DFT results

- monoclinic zirconium oxide in P2$_1$/c, O-site Cl, charge +2, spin 1/2, on the O site with 3 Zr at a mean 2.09 Å, about C1 symmetry, nucleus: Zr with 7 O at 2.05 to 2.31 Å, 2.15 Å from the atom with the most spin: r²SCAN on HSE06 geometries (remark: this charge is never the stable one) ⁹¹Zr quadrupole coupling constant C$_Q$ -18.0 MHz, Voronoi spin population of the atom -0.013 electrons